Computed values

Calculations on palladium antimonide (PdSb$_2$) (Pa-3) (r2SCAN structure) with PBEsol + Boltzmann transport with a constant relaxation time (remark: the same calculation in r2SCAN missed its lab check on Hall coefficients for a constant mean free path) yield an ordinary low-field Hall coefficient R$_H$ at 295 K (negative for electrons) of 0.266 ×10⁻¹⁰ m³/C.